When V_O + H near the interface of a-Al<sub>2</sub>O<sub>3</sub> on bixbyite In<sub>2</sub>O<sub>3</sub>(001) (2.4 Å into the bixbyite In2O3 from interface 1) is calculated with HSE06 (remark: one site in one model; shallow levels aren't counted; the passivant doesn't stay bonded at the defect; its depth differs with its charge), the net charge of the most stable defect state at E<sub>F</sub> − E<sub>V</sub> = 0 in bixbyite In<sub>2</sub>O<sub>3</sub> is 3 e and the thermodynamically stable charge state q at E<sub>F</sub> = E<sub>c</sub> of bixbyite In<sub>2</sub>O<sub>3</sub> is 1 e.